First-principles data

[r²SCAN+D3(BJ)] BaSrIn4P4 (P2/m, no. 10): conduction-band effective mass = 0.09 mₑ
[DFT (PBEsol)] Ru2AgCu3(0 1 0) (Amm2, no. 38), film thickness 6.3 Å: workfunction = 4.65 eV
[HSE06+D3] NbSeI3 (C2/c, no. 15), P_Se, 1/8 substitution: calculated largest energy gap near the Fermi level = 1.060 eV, calculated energy gap between occupied and unoccupied states = 1.060 eV, net μ_spin per cell = 1 μ_B, maximum atom-resolved spin moment = 0.372 μ_B
[DFT (PBEsol)] WRh3 (P63/mmc, no. 194): D(E) averaged from about 0.4 eV below to about 0.4 eV above E_F = 0.697 states/eV per atom